Simulation summary

MFM capacitor of tetragonal (P4mm) KNbO3 (001) with its VN(001) top and bottom electrodes shorted, 17 cation planes thick, ending in KO, rock-salt VN strained to fit the film, started as one domain, polarity named as it started, planes counted from the interface that the polarization points away from by r2SCAN+rVV10 (remark: not checked against measurements; the film split into two opposed domains, so its polarization and field are only means) → mean cation Bader charge in cation plane 13 0.83 e, mean cation Bader charge in cation plane 14 2.79 e, mean cation Bader charge in cation plane 15 0.83 e, mean cation Bader charge in cation plane 16 2.72 e, mean cation Bader charge in cation plane 17 0.81 e
reaction Ru(EtCp)2* → Ru(cyclo[C(CHCH3)CHCHCHCH])(EtCp)* + H* on Ru(0001) precovered with 3.8 CO per nm², 1.59 nm² cell by RPBE//rev-vdW-DF2 → energy of the transition state less that on the clean surface, both relative to the gas 0.09 eV